HSE06-D3(BJ)//r2SCAN+rVV10 predicts that the ligand transfer F* + SiHCl(CH3)2 → Cl* + SiHF(CH3)2, which hands Cl to a top Hf atom (originally bonded to 6 F) on amorphous HfOF2 (1.39 nm² cell) (remark: r2SCAN+rVV10 missed its lab check on barriers; a higher saddle may lie on the way; one site of one small amorphous model; the barrier may be largely the molecule's release from another site) has a reaction barrier with respect to the adsorbed reactant of 1.06 eV, a transition state energy with respect to the separated reactants of 0.07 eV and a backward barrier from the adsorbed product state of 0.87 eV.
r2SCAN+rVV10 predicts that the band of the bend of OH bonded to Si (mixed with the bend of OH bonded to Ge; the higher in wavenumber of 2 such; one mode per cell) at the reacting site before the step Ge-O-H* + HfCl4 → Ge-O-HfCl3* + HCl (earlier: GeCl4 binds at O-H and loses Cl as HCl, then H2O replaces the grafted group's Cl with OH, releasing HCl (three times)) on α-cristobalite SiO2(101) with 4.9 single silanols per nm² (1.6 nm² cell) (remark: such values missed their lab check in r2SCAN+rVV10) has a harmonic frequency of 1053 1/cm and a harmonic frequency with H replaced by D of 795 1/cm.
HSE gives the point defect Pdᵢ in ZrSiO₄ (#141) (remark: a lower state may be missing; less sure for a partly filled d or f shell; the host's gap may be too narrow; this method missed its lab check) a transition level ε(4+/3+) measured from the VBM of 0.53 eV, a transition level ε(4+/3+) measured down from the CBM of 5.93 eV, a transition level ε(3+/2+) measured from the VBM of 1.20 eV, a transition level ε(3+/2+) measured down from the CBM of 5.26 eV, a transition level ε(2+/+) measured from the VBM of 2.29 eV and a transition level ε(2+/+) measured down from the CBM of 4.17 eV.
HSEsol predicts that the Mg(Al)–Si(Al) complex in theta-Al₂O₃ (in its lowest form at each charge) (remark: the supercell may bias an open shell's anisotropy; not checked against measurements) has a change in formation energy per unit tensile biaxial strain in the (001) plane for charge state +1 with the Fermi level at the valence band maximum of -99 meV/% and a first derivative of the defect formation energy with respect to tensile strain, [100] uniaxial stress, q = +1, Fermi level pinned at the top of the valence band of -32 meV/%.